crystal  space group  case  functional  result  measured
2H-WTe$_2$  -  two-dimensional (2D) nanosheet, 3-layer slab  HSE06@PBE  computed energy band gap 1.32 eV  WTe2 (1T'): band gap 0.06 eV (monolayer, film, epitaxial, approximate, spin-orbit gap, STS and ARPES)
InAl$_2$As$_3$  P3m1  neutral In self-interstitial (In$_\text{i}$), 54-atom supercell  DFT-LDA  computed largest E$_g$ near the Fermi energy 0.369 eV; computed E$_{gap}$ (HOMO-LUMO) 0.000 eV  -